First-principles data

Q: What does r²SCAN + harmonic transition-state theory give for a Si dangling bond (backed by three Si, a model of the Pb1 centre) near the interface of SiO2 layer on Si(001) (0.6 Å into the Si from interface 2, total charge 0, reaction: Si-H + H2S → Si-SH + H2) (remark: one path at one site in one model; the reactants have a lower arrangement; only H's modes are counted; no tunnelling; not checked against measurements)?
A: The forward H/D kinetic isotope effect at 125 °C is 3.1 and the forward H/D kinetic isotope effect at 400 °C is 2.1.